First-principles data

Q: What does DFT (LDA) give for a (110) slab of Ba₅GaMg₄ [P4/mmm] (t_film = 8.8 Å) (remark: doubtful: it includes the strain energy of another functional's geometry)?
A: The surface energy is 0.5 J/m2.

Q: What does DFT (r2SCAN) give for a (010) slab of CuF₄Pb [C2/m] (t_film = 11.5 Å) (remark: doubtful: it includes the strain energy of another functional's geometry)?
A: The surface energy is 0.4 J/m2.

Task: estimate the WC result for the (100) surface of In5AsSb4 [I-4] (15.2 Å film) (remark: doubtful: it includes the strain energy of another functional's geometry).
Answer: surface energy 0.6 J/m2

Task: estimate the rMS-RPBEl result for a (100) slab of ordered CdS₀.₅Se₀.₅ [Pmmn] (t_film = 7.8 Å) (remark: doubtful: it includes the strain energy of another functional's geometry).
Answer: surface energy 0.4 J/m2

Task: estimate the r2SCAN+rVV10 result for a (010) slab of Cu₂NiTi [P2₁/m] (t_film = 5.6 Å).
Answer: surface energy 2.3 J/m2

Q: What does PET-MAD-S 1.6 (machine-learned potential) give for the (100) surface of K2ZnF4 [I4/mmm] (10.2 Å film)?
A: The surface energy is 0.4 J/m2.

Q: What does HSEsol give for the (100) surface of MgLaY [I4mm] (5.6 Å film) (remark: doubtful: it includes the strain energy of another functional's geometry)?
A: The surface energy is 0.9 J/m2.

Task: estimate the hybrid DFT (HSE06) result for a (100) slab of Ba₂Bi₂In₃ [C2/m] (t_film = 5.8 Å) (remark: doubtful: it includes the strain energy of another functional's geometry).
Answer: surface energy 0.3 J/m2

Q: What does EAM (force field) give for a (100) slab of Cu₈Ti [I4/mmm] (t_film = 7.7 Å)?
A: The surface energy is 1.7 J/m2.

Task: estimate the DFT-PBEsol result for a (10-10) slab of Al₃Hf₃PdRh₂ [P-62m] (t_film = 12.3 Å).
Answer: surface energy 2.3 J/m2

Task: estimate the CHGNet 0.3.0 (machine-learned potential) result for a (11-20) slab of BiCuS₂ [R-3m] (t_film = 4.2 Å).
Answer: surface energy 0.2 J/m2

Task: estimate the hybrid DFT (HSE06) result for the (110) surface of YNiCu [Pmma] (9.4 Å film) (remark: doubtful: it includes the strain energy of another functional's geometry).
Answer: surface energy 1.3 J/m2